Calculated properties

CaHfPt [P4/nmm]; r²SCAN; free-carrier plasma energy without interband screening: 3.51 eV; lowest unscreened intraband plasma energy over electric-field directions: 2.06 eV; lowest plasmon frequency: 2.73 eV; spectral width of the transmission window above the plasmon: 0.00 eV; solar-weighted absorptance of an optically thick sample: 53 %; light transmittance τ<sub>v</sub> of a 10 nm layer: 31 %
LiScVO<sub>4</sub> [Imma]; r²SCAN+U; energy offset ΔE to the next same-spin valence band: 0.00 eV
LaNiAs<sub>2</sub> [Cmcm]; r²SCAN; elastic constant C<sub>44</sub>: 28.4 GPa; elastic constant C<sub>55</sub>: 27.1 GPa; elastic constant C<sub>66</sub>: 65.9 GPa
MnSnF6 [R-3]; r²SCAN+U; manganese 3d occupation number per atom: 5.1; occupied Mn 3d band center relative to the valence band maximum: -1.51 eV; tin 5s occupation number per atom: 0.5; occupied Sn 5s band center relative to the valence band maximum: -8.21 eV; tin 5p occupation number per atom: 0.6; occupied Sn 5p band center relative to the valence band maximum: -5.76 eV